Computed values

- the reaction Ru(PhEt)(chd)* → Ru(PhEt)* + chd* on Ru(0001) precovered with 0.6 PhEt per nm², 1.59 nm² cell, PhEt: ethylbenzene, chd: 1,3-cyclohexadiene: r2SCAN+rVV10//rev-vdW-DF2 (remark: the same calculation in rev-vdW-DF2 missed its lab check on clean surfaces' barriers; the barrier may be too high, as the path starts above the reactants' lowest state; the clean surface's value is doubtful; further bonds break past the saddle; it binds differently on the clean surface) coverage-induced shift of the transition-state energy from its clean-surface value, both relative to the gas phase 2.74 eV